| Crystal | Space group | Method | Remark | Mixing energy relative to RbCl₂F and KCl₂F in the P4/mmm structure [meV per atom] |
|---|---|---|---|---|
| KRbCl₄F₂ | P4/mmm, tetragonal | rSCAN | doubtful: it includes the strain energy of another functional's geometry | 4.525 |